{"compound": "YOs3B2 (yttrium osmium boride)", "space_group": "P6/mmm, no. 191", "system": "neutral antisite osmium on the yttrium sublattice, simulation box of 36 atoms", "method": "DFT (PBEsol)", "average DOS within approximately ±0.4 eV of the Fermi level [states/eV per atom]": 0.558}
{"compound": "In3N2P", "space_group": "P3m1, no. 156", "system": "neutral nitrogen vacancy (site 2 of 4), simulation box of 36 atoms", "method": "hybrid DFT (HSE06)", "average DOS within approximately ±0.4 eV of the Fermi level [states/eV per atom]": 0.115}